First-principles data

formula; space group; method; result
hexagonal BaTiS3; P63/mmc; r2SCAN; "interband ε2 at 0.5 eV 11; interband ε2 at 0.75 eV 14; interband ε2 at 1 eV 3.7; interband ε2 at 1.25 eV 1.8; interband ε2 at 1.5 eV 1.8; interband ε2 at 2 eV 8.0"
Y2GaSi2; No. 71; r2SCAN; "interband ε2 at 0.5 eV 32; interband ε2 at 0.75 eV 28; interband ε2 at 1 eV 22; interband ε2 at 1.25 eV 19; interband ε2 at 1.5 eV 22; interband ε2 at 2 eV 21"
Hg2SnI2; No. 65; r2SCAN+rVV10; "interband ε2 at 0.5 eV 68; interband ε2 at 0.75 eV 9.2; interband ε2 at 1 eV 2.5; interband ε2 at 1.25 eV 0.94; interband ε2 at 1.5 eV 0.59; interband ε2 at 2 eV 3.5"
ScZrAs2; No. 141; r2SCAN; "interband ε2 at 3 eV 13; interband ε2 at 5 eV 10"
Mo2Fe; No. 140; r2SCAN; "interband ε2 at 0.5 eV 109; interband ε2 at 0.75 eV 81; interband ε2 at 1 eV 57; interband ε2 at 1.25 eV 46; interband ε2 at 1.5 eV 41; interband ε2 at 2 eV 35"
Hf2VAl3; No. 194; r2SCAN; "interband ε2 at 3 eV 16; interband ε2 at 5 eV 7.2"
TaCrPt2; P4/mmm; r2SCAN; "interband ε2 at 0.5 eV 29; interband ε2 at 0.75 eV 30; interband ε2 at 1 eV 35; interband ε2 at 1.25 eV 34; interband ε2 at 1.5 eV 24; interband ε2 at 2 eV 28"
V6IrGa; No. 38; r2SCAN; "interband ε2 at 3 eV 26; interband ε2 at 5 eV 10"
Ba2Rh5Ge4; No. 69; r2SCAN; "interband ε2 at 0.5 eV 81; interband ε2 at 0.75 eV 34; interband ε2 at 1 eV 23; interband ε2 at 1.25 eV 25; interband ε2 at 1.5 eV 15; interband ε2 at 2 eV 13"
Sr4Pt3Bi8; No. 115; r2SCAN+rVV10; "interband ε2 at 0.5 eV 65; interband ε2 at 0.75 eV 39; interband ε2 at 1 eV 27; interband ε2 at 1.25 eV 16; interband ε2 at 1.5 eV 12; interband ε2 at 2 eV 5.6"
Ir8Pd; No. 139; r2SCAN; "interband ε2 at 0.5 eV 251; interband ε2 at 0.75 eV 111; interband ε2 at 1 eV 66; interband ε2 at 1.25 eV 52; interband ε2 at 1.5 eV 46; interband ε2 at 2 eV 35"
V6AlSn; No. 200; r2SCAN; "interband ε2 at 3 eV 20; interband ε2 at 5 eV 8.5"
TiFeIr2; P4/mmm; r2SCAN; "interband ε2 at 3 eV 35; interband ε2 at 5 eV 9.7"
La2In3Ge2; C2/m; r2SCAN; "interband ε2 at 0.5 eV 59; interband ε2 at 0.75 eV 51; interband ε2 at 1 eV 41; interband ε2 at 1.25 eV 34; interband ε2 at 1.5 eV 33; interband ε2 at 2 eV 22"
SrCa2Ag2Al7; No. 166; r2SCAN; "interband ε2 at 3 eV 12; interband ε2 at 5 eV 4.4"
Sc5Mg2Rh2In; P4/mbm; r2SCAN; "interband ε2 at 3 eV 11; interband ε2 at 5 eV 10"
SrRh6Ge4; P-6m2; r2SCAN; "interband ε2 at 0.5 eV 36; interband ε2 at 0.75 eV 45; interband ε2 at 1 eV 38; interband ε2 at 1.25 eV 28; interband ε2 at 1.5 eV 27; interband ε2 at 2 eV 23"
LaScZnGa; No. 216; r2SCAN; "interband ε2 at 3 eV 17; interband ε2 at 5 eV 4.5"
BaZnBiAs; I4/mmm; r2SCAN+rVV10; "interband ε2 at 3 eV 12; interband ε2 at 5 eV 10"
Pt2TaAl; No. 123; r2SCAN; "interband ε2 at 3 eV 12; interband ε2 at 5 eV 10"
AuZn; No. 198; r2SCAN; "interband ε2 at 3 eV 8.2; interband ε2 at 5 eV 3.9"
ScRh4ZnIn2; P4/mmm; r2SCAN; "interband ε2 at 0.5 eV 23; interband ε2 at 0.75 eV 25; interband ε2 at 1 eV 28; interband ε2 at 1.25 eV 25; interband ε2 at 1.5 eV 25; interband ε2 at 2 eV 22"
Sr2RuGaN; P4/mmm; r2SCAN; "interband ε2 at 0.5 eV 61; interband ε2 at 0.75 eV 38; interband ε2 at 1 eV 36; interband ε2 at 1.25 eV 27; interband ε2 at 1.5 eV 19; interband ε2 at 2 eV 12"
BaIr; P63/mmc; r2SCAN+rVV10; "interband ε2 at 0.5 eV 5.3; interband ε2 at 0.75 eV 8.6; interband ε2 at 1 eV 15; interband ε2 at 1.25 eV 15; interband ε2 at 1.5 eV 18; interband ε2 at 2 eV 9.7"
KRh2SbP; No. 107; r2SCAN; "interband ε2 at 3 eV 9.8; interband ε2 at 5 eV 5.7"
Sr3Mg2Bi4; No. 12; r2SCAN+rVV10; "interband ε2 at 0.5 eV 2.9; interband ε2 at 0.75 eV 2.3; interband ε2 at 1 eV 2.0; interband ε2 at 1.25 eV 2.3; interband ε2 at 1.5 eV 2.9; interband ε2 at 2 eV 5.6"
SrZn2AlSn; No. 107; r2SCAN; "interband ε2 at 0.5 eV 17; interband ε2 at 0.75 eV 35; interband ε2 at 1 eV 20; interband ε2 at 1.25 eV 21; interband ε2 at 1.5 eV 21; interband ε2 at 2 eV 24"
MgZn2Al2; No. 139; r2SCAN; "interband ε2 at 0.5 eV 23; interband ε2 at 0.75 eV 15; interband ε2 at 1 eV 11; interband ε2 at 1.25 eV 9.9; interband ε2 at 1.5 eV 15; interband ε2 at 2 eV 58"
SrMg3Zn; No. 11; r2SCAN; "interband ε2 at 0.5 eV 106; interband ε2 at 0.75 eV 73; interband ε2 at 1 eV 49; interband ε2 at 1.25 eV 32; interband ε2 at 1.5 eV 27; interband ε2 at 2 eV 15"
Ga4Al3; No. 12; r2SCAN; "interband ε2 at 3 eV 7.0; interband ε2 at 5 eV 1.6"
PtRhTe2; No. 160; r2SCAN+rVV10; "interband ε2 at 0.5 eV 51; interband ε2 at 0.75 eV 34; interband ε2 at 1 eV 33; interband ε2 at 1.25 eV 28; interband ε2 at 1.5 eV 21; interband ε2 at 2 eV 18"
Sc2GaN; No. 166; r2SCAN; "interband ε2 at 0.5 eV 11; interband ε2 at 0.75 eV 11; interband ε2 at 1 eV 11; interband ε2 at 1.25 eV 10; interband ε2 at 1.5 eV 13; interband ε2 at 2 eV 12"